We ran DFT (r2SCAN) on C1 O8 Si3 (space group C2, No. 5) and found that its bulk modulus is 38 GPa. We ran DFT (PBEsol) on In2 S2 Te1 (space group Cc, No. 9) and found that its bulk modulus is 20 GPa. When MnZn3Se4 (manganese zinc selenide) (space group P-43m, No. 215) is calculated with MACE-MPA-0 (machine-learned potential), the bulk modulus is 27 GPa. When HgGeO3 (space group R-3c) is calculated with MACE-MPA-0 (machine-learned potential), the bulk modulus is 167 GPa. We ran PET-OMat-S (machine-learned potential) on C2 Ge1 S1 Zr4 (space group P-6m2, No. 187) and found that its bulk modulus is 146 GPa. When I4 O1 Rb1 Ta1 (space group C2, No. 5) is calculated with SevenNet-l3i5+D3(BJ) (machine-learned potential), the bulk modulus is 19 GPa. We ran DFT (PBEsol) on Ti3Nb2Cu intermetallic (space group P4/mmm, No. 123) and found that its bulk modulus is 140 GPa. We ran DFT (PBEsol) on SrAg2Ga2 intermetallic (space group I4/mmm, No. 139) and found that its bulk modulus is 64 GPa. We ran DFT (PBEsol) on AgCd2InSe4 (silver cadmium indium selenide) (space group Cm, No. 8) and found that its bulk modulus is 49 GPa. When LaTaSi3 (lanthanum tantalum silicide) (space group P6_3/mmc, No. 194) is calculated with DFT (PBEsol), the bulk modulus is 129 GPa. We ran DFT (PBEsol) on SrPd2Zn intermetallic (space group R-3m, No. 166) and found that its bulk modulus is 58 GPa. We ran hybrid DFT (HSE06) on C2 Cr1 Mo1 V1 W1 (space group P4mm, No. 99) and found that its bulk modulus is 336 GPa. When RbLuO2 (rubidium lutetium oxide) (space group P6_3/mmc, No. 194) is calculated with DFT (PBEsol), the bulk modulus is 92 GPa. We ran PET-OMat-S (machine-learned potential) on TaRu2 intermetallic (space group P6_3/mmc, No. 194) and found that its bulk modulus is 255 GPa. We ran MACE-MPA-0 (machine-learned potential) on Zr2NbAg (space group P4/mmm) and found that its bulk modulus is 104 GPa. We ran hybrid DFT (HSE06) on YV2Sn2 (space group I4/mmm) (remark: doubtful: the cell is unstable against strain in DFT) and found that its bulk modulus is 108 GPa.